Simulation summary

Within PBEsol, a neutral barium self-interstitial (Ba_{i}) in Ba3Fe2O5Te in P4/mmm, no. 123 (33 atoms/cell) (remark: not the ground state) is found to have a DOS within ~0.4 eV of E_F of 0.370 states/eV per atom, a spin polarisation of the electronic states near the Fermi level of -58.57 %, a total spin magnetic moment of the cell of 21.91 μB and a largest on-site spin moment of 3.343 μB.

Within HISS, Ge substituting for Si (6-fold site) in BaAu6Si8 in R-3 (1 in 16) is found to have a DOS within ~0.4 eV of E_F of 0.274 states/eV per atom.

Within HSE06, a zinc atom occupying a nickel lattice site (ZnNi) in Zr5NiSb3 in P63/mcm, no. 193 (substituted fraction x = 1/4) is found to have a DOS within ~0.4 eV of E_F of 0.469 states/eV per atom.

Within HSE06, a neutral Rh-on-Co antisite in RhCo3 in P63/mmc (24-atom cell) (remark: doubtful: the cells may be in different spin or electronic states, so their differences needn't come from the stated change) is found to have a DOS within ~0.4 eV of E_F of 0.393 states/eV per atom, a spin polarisation of the electronic states near the Fermi level of -40.27 %, a total spin magnetic moment of the cell of 41.09 μB and a largest on-site spin moment of 2.255 μB.

Ta substituting for W in B2 WMo in Pm-3m (1 in 16) was studied in r²SCAN+SOC, where its DOS within ~0.4 eV of E_F equals 0.474 states/eV per atom.

Within r²SCAN+SOC, a neutral Al vacancy in MgPt9Al2 in P4/mmm (48-atom cell) is found to have a DOS within ~0.4 eV of E_F of 0.681 states/eV per atom.

Within PBEsol, Hf4Zn2In5 in P2/m, no. 10 is found to have a DOS within ~0.4 eV of E_F of 0.431 states/eV per atom, a Hill shear modulus of 59.71 GPa, a polycrystalline Young's modulus (Hill) of 150.3 GPa, a largest normal-mode wavenumber at the simulation cell's Brillouin-zone center of 211.1 cm-1, a Poisson's ratio (Voigt–Reuss–Hill average) of 0.258 and a longitudinal wave velocity of the polycrystalline aggregate of 4.127 km s⁻¹.

A selenium atom occupying a bismuth lattice site (SeBi) in MgAgBi in P4/nmm, no. 129 (substituted fraction x = 1/8) was studied in r2SCAN, where its DOS within ~0.4 eV of E_F equals 0.242 states/eV per atom.

A lithium atom occupying a gallium lattice site (LiGa) in FeCo5Ga2 in I4/mmm, no. 139 (substituted fraction x = 1/8) was studied in vdW-DF2, where its DOS within ~0.4 eV of E_F equals 0.899 states/eV per atom, its spin polarisation of the electronic states near the Fermi level equals -51.39 %, its total spin magnetic moment of the cell equals 35.67 μB and its largest on-site spin moment equals 2.652 μB.

A carbon atom occupying a nitrogen lattice site (CN) (site 4 of 7) in Hf4Zr2TiN7 in R3m, no. 160 (14.3% C doping) was studied in TPSS, where its DOS within ~0.4 eV of E_F equals 0.309 states/eV per atom.

BaCu2Al3 in P6/mmm, no. 191 was studied in r2SCAN, where its DOS within ~0.4 eV of E_F equals 0.345 states/eV per atom.

Within HSE06, neutral silver on the copper site (AgCu) in Ag8CuIn3 in P3m1, no. 156 (48 atoms/cell) (remark: doubtful: the cells may differ in a second way, such as a distortion that only some of them made, so their differences needn't come from the stated change) is found to have a DOS within ~0.4 eV of E_F of 0.228 states/eV per atom.

Within r²SCAN+rVV10, In substituting for Mg in MgY3Zn4 in R-3m (1 in 4) is found to have a DOS within ~0.4 eV of E_F of 0.544 states/eV per atom.

Within r2SCAN, Sc3Ir2Co in P-3m1, no. 164 is found to have a DOS within ~0.4 eV of E_F of 0.304 states/eV per atom and a largest on-site spin moment of 1.284 μB.

Within WC, a neutral H interstitial in YAuSi in Pnma (24-atom cell) is found to have a DOS within ~0.4 eV of E_F of 0.408 states/eV per atom.

The neutral zirconium vacancy (VZr) (site 3 of 3) in HfZr5C5 in P-1, no. 2 (33 atoms/cell) was studied in r²SCAN-L, where its DOS within ~0.4 eV of E_F equals 0.292 states/eV per atom.

The neutral selenium vacancy (VSe) (site 2 of 6) in Hf4PtSe6Te4 in P3m1, no. 156 (45 atoms/cell) was studied in MS-B86bl, where its DOS within ~0.4 eV of E_F equals 0.282 states/eV per atom.

Cm3CdO4 in Pm-3m, no. 221 was studied in HSEsol (remark: not the ground state; doubtful), where its DOS within ~0.4 eV of E_F equals 0.289 states/eV per atom and its spin polarisation of the electronic states near the Fermi level equals -10.58 %.

Within AM05, Sb substituting for Fe in bcc Fe in Im-3m (1 in 32) is found to have a DOS within ~0.4 eV of E_F of 0.927 states/eV per atom, a spin polarisation of the electronic states near the Fermi level of 28.35 %, a total spin magnetic moment of the cell of 67.31 μB and a largest on-site spin moment of 2.227 μB.

A15 V3Si was studied in rMS-RPBEl, where its DOS within ~0.4 eV of E_F equals 1.220 states/eV per atom.

Within GAM, Ga7AlN5As3 in P1, no. 1 is found to have a DOS within ~0.4 eV of E_F of 0.082 states/eV per atom.

Within HSE06, ScFe4P2 in P42/mnm is found to have a DOS within ~0.4 eV of E_F of 0.297 states/eV per atom, a spin polarisation of the electronic states near the Fermi level of -44.79 % and a largest on-site spin moment of 2.740 μB.

Within HISS, neutral arsenic on the nitrogen site (AsN) (next to 1 Al and 3 Ga) in ordered Ga1.5Al0.5NAs in Pm, no. 6 (32 atoms/cell) is found to have a DOS within ~0.4 eV of E_F of 0.039 states/eV per atom.

The neutral copper vacancy (VCu) in ScCu2Zn10 in P-1, no. 2 (26 atoms/cell) was studied in HSE06, where its DOS within ~0.4 eV of E_F equals 0.314 states/eV per atom.